compound; symmetry; system; method; remark; result
B6 Ba7 O18 Zr1; R-3; substitutional cobalt impurity at the zirconium site; r²SCAN with HSE06 band edges; -; "unpaired electron count at charge 0 1; unpaired electron count at charge -2 3; unpaired electron count at charge -3 4"
magnesium phosphide MgP₄; P2₁/c; phosphorus vacancy, 4e site (0.4, 0.61, 0.1); r²SCAN with HSE06 band edges; -; "unpaired electron count at charge +1 0.00; unpaired electron count at charge 0 1; unpaired electron count at charge -1 0.00"
orthorhombic CaZrO₃; -; substitutional niobium impurity at the zirconium site; r²SCAN with HSE06 band edges; -; "unpaired electron count at charge +1 0.00; unpaired electron count at charge 0 1; unpaired electron count at charge -1 2; unpaired electron count at charge -2 3"
F1 Hf1 K1 S2; P2₁/m; sulfur self-interstitial; r²SCAN with HSE06 band edges; -; "unpaired electron count at charge +2 0.00; unpaired electron count at charge 0 0.00; unpaired electron count at charge -1 1; unpaired electron count at charge -2 0.00"
Ba2CaF6; Immm; La on Ca's site; r²SCAN with HSE06 band edges; further charges may be stable; "unpaired electron count at charge +1 0.00; unpaired electron count at charge 0 1"
Ge1 Rh1 Te3; R-3; rhodium vacancy; r²SCAN+rVV10 with HSE06 band edges; further charges may be stable; "unpaired electron count at charge -1 0.00; unpaired electron count at charge -2 1"
Ag1 K5 O2 S1; P4/mmm; sulfur vacancy; r²SCAN+rVV10 with HSE06 band edges; further charges may be stable; "unpaired electron count at charge +2 0.00; unpaired electron count at charge +1 1; unpaired electron count at charge 0 0.00"
DyOF; R-3m; N on O's site; r²SCAN with HSE06 band edges; further charges may be stable; "unpaired electron count at charge +3 2; unpaired electron count at charge +2 1; unpaired electron count at charge 0 1; unpaired electron count at charge -1 0.00"